Calculated properties

Calculations on cubic Li₂PtSi [F4̄3m] with DFT-HSE06 yield a theoretical band gap of 0.00 eV.
Calculations on triclinic Sn₈W₈O₃₃ [P1] with r²SCAN+U yield a modulus of elasticity in shear of 41 GPa and a Young's modulus of 102 GPa.